Computed values

Q: What does rev-vdW-DF2 give for the band of the O-H stretch of OH bonded to Si (one mode per cell) at the reacting site before the step O-MoOCl3* + NH3 → O-MoOCl2(NH2)* + HCl (earlier: MoOCl4 binds at O-H and loses Cl as HCl) on hydroxylated (101) face of α-cristobalite SiO2 with 4.9 OH nm⁻² present as single silanols (1.6 nm² per periodic cell) (remark: not checked against measurements)?
A: The IIR per cell (E ⊥ surface) is 9.0 km/mol.

Q: What does r²SCAN give for RhAl (CsCl prototype), Σ5 (310)[001] symmetric tilt GB, Ge on Rh site (solute swapped for a Rh atom 2.1 Å from the plane of the boundary, one per 0.84 nm² of boundary area) (remark: not checked against measurements)?
A: The segregation energy relative to a substitutional site in bulk RhAl (negative = favorable segregation) is -0.94 eV.

Task: estimate the r²SCAN result for Cd on C's site in C (space group Fd-3m) (net spin 2 μB at charge 0 and 1 μB at charge -1) (remark: this method missed its lab check).
Answer: (0/−1) defect level above the top of the valence band 2.14 eV and (0/−1) defect level below the bottom of the conduction band 2.22 eV

Q: What does r²SCAN give for a Si dangling bond with O_3 back-bonding and an added Cl, near the SiO2-on-Si(001) interface of model 2 (d_int = 2.6 Å (in a-SiO2, from interface #1)) (remark: one site in one model; the site was built around H, so may be tight; a lower structure may be missing; not checked against measurements)?
A: The binding energy Eb referenced to an isolated Cl atom, positive for a bound state, with the defect charge unchanged at 0 is 4.62 eV, the binding energy relative to an isolated Cl atom with the Fermi level at the Si valence band maximum (positive = bound) is 4.62 eV, the energy required to remove Cl as a free atom with EF at the center of the Si bandgap is 4.62 eV and the binding energy Eb with respect to a free Cl atom (EF at the Si CBM, Eb > 0 if bound) is 4.62 eV.